The N-N pair (N$_\text{O}$–N$_\text{O}$) in rutile tin dioxide (charge 0, spin 1, about C2h symmetry, nucleus: Sn with 5 O at 2.04 to 2.08 Å and 1 N at 2.11 Å, 2.11 Å from the atom with the most spin, mean of 4 alike) was studied in PBEsol on HSE06 geometries (remark: the isotropic part lacks core polarization), where its a$_{iso}$(¹¹⁹Sn) equals 178 MHz and its A$_{dip}$(¹¹⁹Sn) (A∥ = A$_{iso}$ + 2A_dip) equals 3.90 MHz.